Computed values

| Compound | Symmetry | System | Functional | Result |
|---|---|---|---|---|
| Zn4BeSe3Te2 | Imm2 | - | DFT-PBEsol | electron band mass 0.12 mₑ |
| LuCoC2 | Amm2 | +1.5% shear strain between [001] and [010] | DFT-r2SCAN | average DOS within approximately ±0.2 eV of the Fermi level 0.364 states/eV per atom; energy relative to the unstrained structure 1.196 meV atom⁻¹; shear stress 2.269 GPa |
| bismuth oxytelluride | I4/mmm | ε_biax = -0.8% in the (001) plane | DFT-PBEsol | average volume per atom 19.7 Å^3/atom |
| CaBa2SeO6 | Fm-3m | - | DFT-PBEsol | ε(0) 16.5 |